crystal & space group & case & method & closest vanadium–nitrogen distance, charge state +2 [angstrom] & V off-site displacement, q = +2 [angstrom] & closest vanadium–nitrogen distance, charge state +1 [angstrom] & V off-site displacement, q = +1 [angstrom] & closest vanadium–nitrogen distance, charge state 0 [angstrom] & V off-site displacement, q = 0 [angstrom] \\
\hline
InAl7N8 & Cm & vanadium replacing indium, ordered alloy & HSE06 & 1.80 & 0.02 & 1.86 & 0.04 & 1.95 & 0.04 \\